With hybrid DFT (HSE06), we obtain for CaTaIr2Al (space group I-4m2) a wavenumber of the lowest-lying optical phonon at the Brillouin zone centre (negative if imaginary) of 126.8 cm^-1.

With r²SCAN+D3(BJ)-ATM, we obtain for double perovskite K2LiAlH6 (+0.8% biaxial strain in the (001) plane) a wavenumber of the lowest-lying optical phonon at the Brillouin zone centre (negative if imaginary) of 156.3 cm^-1, a mean electronic dielectric constant ε_∞ of 3.275, a n_∞ (orientational average) of 1.810 and a Δn (n_e − n_o) of -0.007.

Calculations on CaLaIn4 (space group Imm2) (-3% uniaxial strain along [100], other dimensions held) with DFT (r2SCAN) yield a wavenumber of the lowest-lying optical phonon at the Brillouin zone centre (negative if imaginary) of 34.59 cm^-1.

Calculations on SiO2 (space group C2) (-1.6% biaxial strain in the (010) plane) with non-SCC DFTB (tight binding) yield a wavenumber of the lowest-lying optical phonon at the Brillouin zone centre (negative if imaginary) of 46.82 cm^-1.

Calculations on B3N2P (space group I-4m2) (at 9 GPa) with PET-MAD-S 1.6 (machine-learned potential) yield a wavenumber of the lowest-lying optical phonon at the Brillouin zone centre (negative if imaginary) of 378.4 cm^-1.

With DFT (r2SCAN), we obtain for K3AuI2 (space group I4/mmm) a wavenumber of the lowest-lying optical phonon at the Brillouin zone centre (negative if imaginary) of 21.13 cm^-1, a mean electronic dielectric constant ε_∞ of 3.044, a n_∞ (orientational average) of 1.745 and a Δn (n_e − n_o) of -0.011.

With PET-OMat-S (machine-learned potential), we obtain for TaRh2B4 (space group Immm) a wavenumber of the lowest-lying optical phonon at the Brillouin zone centre (negative if imaginary) of 104.8 cm^-1.

With DFT (PBEsol), we obtain for YAgZnAl2 (space group I4mm) a wavenumber of the lowest-lying optical phonon at the Brillouin zone centre (negative if imaginary) of 100.5 cm^-1, an ab-plane electron-phonon resistivity at 300 K of 13.57 micro-ohm cm, a phonon contribution to the c-axis resistivity at 300 K of 18.11 micro-ohm cm, an electron-phonon coupling strength λ of 0.342 and a 300 K electron mean free path of 9.134 nm.

With PET-MAD-S 1.6 (machine-learned potential), we obtain for B3Al2P4As (space group R3m) a wavenumber of the lowest-lying optical phonon at the Brillouin zone centre (negative if imaginary) of 65.99 cm^-1, a Tr(κ_L)/3 at 300 K of 35.86 W m-1 K-1, a lattice thermal conductivity perpendicular to the c axis at 300 K of 47.31 W m-1 K-1, a lattice contribution to the c-axis thermal conductivity at 300 K of 12.96 W m-1 K-1 and a mean phonon thermal conductivity κ_ph at 300 K, excluding phonon-isotope scattering of 36.97 W m-1 K-1.

With SevenNet-l3i5 (machine-learned potential), we obtain for tetragonal Heusler FeRh2Sb a wavenumber of the lowest-lying optical phonon at the Brillouin zone centre (negative if imaginary) of 52.18 cm^-1.

Calculations on Zr4GaSiC2 (space group P-6m2) with hybrid DFT (HSE06) yield a wavenumber of the lowest-lying optical phonon at the Brillouin zone centre (negative if imaginary) of 76.90 cm^-1.

With DFT (PBEsol), we obtain for Ce2O2S (space group P-3m1) (on the lattice of Sm2O2S) a wavenumber of the lowest-lying optical phonon at the Brillouin zone centre (negative if imaginary) of 116.1 cm^-1.

Calculations on BaSeBr (space group Immm) (-4.5% uniaxial strain along [010]) with DFT (PBEsol) yield a wavenumber of the lowest-lying optical phonon at the Brillouin zone centre (negative if imaginary) of 31.59 cm^-1, a mean electronic dielectric constant ε_∞ of 4.216 and a n_∞ (orientational average) of 2.053.

With rVV10, we obtain for NbF2Cl2 (space group P2/c) (at 4.5 GPa) a wavenumber of the lowest-lying optical phonon at the Brillouin zone centre (negative if imaginary) of 69.83 cm^-1.

Calculations on ordered Ba0.5Sr0.5O2 (space group Cmmm) with DFT (r2SCAN) yield a wavenumber of the lowest-lying optical phonon at the Brillouin zone centre (negative if imaginary) of -89.64 cm^-1, a mean electronic dielectric constant ε_∞ of 3.236 and a n_∞ (orientational average) of 1.799.

Calculations on Ca2SnTe3 (space group P-3m1) with DFT (PBEsol) yield a wavenumber of the lowest-lying optical phonon at the Brillouin zone centre (negative if imaginary) of 60.59 cm^-1.

Experimentally, unstrained Ga0.5Al0.5As (alloy, F-43m) has a thermal conductivity of 11 W/(m K) (alloy). With DFT (PBEsol), we obtain for CuAu-ordered Ga0.5Al0.5As (space group P-4m2) (-1.5% biaxial strain in the (100) plane) a wavenumber of the lowest-lying optical phonon at the Brillouin zone centre (negative if imaginary) of 77.23 cm^-1, a Tr(κ_L)/3 at 300 K of 35.81 W m-1 K-1, a lattice thermal conductivity perpendicular to the c axis at 300 K of 37.69 W m-1 K-1, a lattice contribution to the c-axis thermal conductivity at 300 K of 32.04 W m-1 K-1 and a mean phonon thermal conductivity κ_ph at 300 K, excluding phonon-isotope scattering of 36.27 W m-1 K-1.

With DFT (PBEsol), we obtain for YRuGa5 (space group P4/mmm) a wavenumber of the lowest-lying optical phonon at the Brillouin zone centre (negative if imaginary) of 84.14 cm^-1, an ab-plane electron-phonon resistivity at 300 K of 17.78 micro-ohm cm, a phonon contribution to the c-axis resistivity at 300 K of 20.11 micro-ohm cm, an electron-phonon coupling strength λ of 0.395 and a 300 K electron mean free path of 8.047 nm.

Calculations on MgLu3O (space group Pm-3m) (+1% biaxial strain in the (111) plane) with DFT (PBEsol) yield a wavenumber of the lowest-lying optical phonon at the Brillouin zone centre (negative if imaginary) of 96.77 cm^-1.

With hybrid DFT (HSE06), we obtain for Sr2SnS3Se (space group Ama2) a wavenumber of the lowest-lying optical phonon at the Brillouin zone centre (negative if imaginary) of 10.73 cm^-1.

With GFN1-xTB (tight binding), we obtain for In2Ga3As4Sb (space group Cm) a wavenumber of the lowest-lying optical phonon at the Brillouin zone centre (negative if imaginary) of 23.01 cm^-1.

With MACE-MPA-0+D3(BJ) (machine-learned potential), we obtain for YSeI (space group Pmmn) (-3% biaxial strain in the (001) plane) a wavenumber of the lowest-lying optical phonon at the Brillouin zone centre (negative if imaginary) of 38.64 cm^-1.

Calculations on BaCaCu4Si4 (space group Cmmm) with DFT (r2SCAN) yield a wavenumber of the lowest-lying optical phonon at the Brillouin zone centre (negative if imaginary) of 68.50 cm^-1.

Measurements on unstrained CuAlS2 (chalcopyrite, I-42d) find a refractive index of 2.4. Calculations on CuAlS2 (space group P63/mmc) (+1.2% uniaxial strain along [11-20]) with DFT (r2SCAN) yield a wavenumber of the lowest-lying optical phonon at the Brillouin zone centre (negative if imaginary) of 25.92 cm^-1, a mean electronic dielectric constant ε_∞ of 6.229 and a n_∞ (orientational average) of 2.496.